First-principles data

HSE06 run on TiSnSi2O8 (space group Immm), Sb substituting for Si, 1 in 6 finished: calculated widest gap in the density of states around E_F = 3.174 eV, calculated energy of the lowest unoccupied state relative to the highest occupied state = 0.000 eV
PBE+SOC run on TaSi2, (001) thin film, ~8 Å thick finished: DOS near E_F (about ±0.2 eV) = 0.381 states/eV per atom
PET-OMat-S+D3(BJ) (machine-learned potential) run on trigonal PtS2 (space group P-3m1, No. 164), 2D form, layer count 3 (remark: without LO-TO splitting) finished: highest-frequency Γ mode without LO–TO splitting = 343 1/cm
r2SCAN+SOC run on TiNi3-type ThPd3 (space group P6_3/mmc, No. 194), neutral Pd vacancy defect (site 1 of 2), supercell size: 32 atoms, chemical potential limit: Pd-rich (remark: doubtful: it includes the strain energy of another functional's geometry) finished: E_f = 1.91 eV